## LaPd4Al3 (C2/m), -1% biaxial strain in the (0001) plane
r2SCAN meta-GGA results
longest distance from La to its first shell of neighbours: 3.151 Å
strain normal to the (0001) plane: 1.050 %

## orthorhombic lanthanum titanium trioxide (Pnma)
r2SCAN meta-GGA results
longest distance from La to its first shell of neighbours: 2.725 Å

## lithium lanthanum ruthenium oxide (LiLa2RuO6) (C2/m), -2.4% biaxial strain in the (001) plane
HSE06 hybrid DFT results
longest distance from La to its first shell of neighbours: 2.483 Å
strain normal to the (001) plane: 1.702 %